Simulation summary

crystal	case	method	remark	intrinsic atomic orbital partial charge on ruthenium [e]	IAO fragment charge averaged over the HO2 ligands [e]	average IAO charge per water ligand [e]	charge of the most positive hydrogen atom in the intrinsic atomic orbital basis [e]	spin population ρ_s(Ru)
[Ru(HO2)2(H2O)4]²⁺ in aqueous solution	octahedral, triplet, ligand bound by 2 O, protonated at O ×2; ligand, in any protonation state: peroxide	ωB97M-V/SMD//B3LYP-D4 with no outer waters	a ligand is largely a radical, so the oxidation state is only formal	1.48	-0.18	0.22	0.454	1.16